Computed values

DFT (r2SCAN) predicts that the 24 Ga atoms in a-InGaZnO₄ (cooling rate 3 K/ps) (defect-free, melt-quenched sample 3) (remark: not checked against measurements; a learned potential made the glass) has a standard deviation of the initial-state Ga 1s core-level shift across atoms of 0.28 eV, a minimum minus mean Ga 1s binding energy in the initial-state approximation of -0.60 eV and a ΔBE_max(Ga 1s) (initial-state approximation, referenced to the site average) of 0.64 eV.